r2SCAN+rVV10 gives a neutral native carbon interstitial (C(i)) in Ti2NbCN2 (I4/mmm) (30-atom cell) a density of states within about 0.4 eV of the Fermi energy of 0.338 states/eV per atom. MS1 gives Hf3ZrTi2Ni2 (I4mm) a density of states within about 0.4 eV of the Fermi energy of 1.055 states/eV per atom. DFT-r2SCAN predicts that CoAg2Cu (P3m1) has a density of states within about 0.4 eV of the Fermi energy of 0.480 states/eV per atom, a spin polarization near the Fermi level of -45.03 % and a maximum local spin moment of 2.056 μB. DFT (LDA) gives TaNbWVS8 (Pmm2) a density of states within about 0.4 eV of the Fermi energy of 0.609 states/eV per atom and a maximum local spin moment of 0.000 μB. DFT-PBEsol predicts that lutetium on the yttrium site (Lu(Y)) in MgY2Cu2 (P4/mbm) (12.5% Lu) has a density of states within about 0.4 eV of the Fermi energy of 0.855 states/eV per atom. GFN1-xTB (tight binding) gives NaSi6 (Cmcm) a density of states within about 0.4 eV of the Fermi energy of 0.356 states/eV per atom. BEEF-vdW predicts that silver on the ruthenium site (Ag(Ru)) (site 1 of 9) in Ru9Ir7 (P3m1) (11.1% Ag) has a density of states within about 0.4 eV of the Fermi energy of 0.978 states/eV per atom. WC gives Zn substituting for Sn (site 2 of 3) in La4GaSn3 (Pmm2) (1 in 12) a density of states within about 0.4 eV of the Fermi energy of 0.936 states/eV per atom. DFT-PBEsol gives LaMo11Ir4 (Immm) (close pair) (remark: doubtful: the cell's symmetry or starting geometry may have kept it from a lower structure) a density of states within about 0.4 eV of the Fermi energy of 1.128 states/eV per atom and an E(pair) − E(isolated defects) of -0.698 eV. DFT-PBEsol gives Cu5Ag4 (I4/mmm) a density of states within about 0.4 eV of the Fermi energy of 0.279 states/eV per atom. vdW-DF2 gives YNpH4 (P4/mmm) a density of states within about 0.4 eV of the Fermi energy of 0.638 states/eV per atom, a spin polarization near the Fermi level of 53.28 %, a maximum local spin moment of 3.822 μB and a ΔH_mix relative to NpH2 (Fm-3m) and YH2 (Fm-3m) of -4.898 meV per atom. HISS predicts that a neutral sodium antisite on the thallium site (Na(Tl)) (next to 4 K, 2 Na and 6 Tl) in K8Na3Tl13 (R-3m) (24-atom cell) has a density of states within about 0.4 eV of the Fermi energy of 0.332 states/eV per atom. DFT-PBEsol gives a neutral native oxygen interstitial (O(i)) in MgIrO4 (P21/c) (24-atom cell) a density of states within about 0.4 eV of the Fermi energy of 0.619 states/eV per atom. MVS gives ScV2B6 (P6/mmm) a density of states within about 0.4 eV of the Fermi energy of 0.323 states/eV per atom. DFT-r2SCAN predicts that zinc on the gallium site (Zn(Ga)) in Zr5Ga2C3 (C2/m) (1 in 6) has a density of states within about 0.4 eV of the Fermi energy of 0.334 states/eV per atom. r2SCAN+rVV10 gives CaRuFeSi2 (I-4m2) (remark: doubtful: the cells may be in different spin or electronic states, so their differences needn't come from the stated change) a density of states within about 0.4 eV of the Fermi energy of 0.680 states/eV per atom.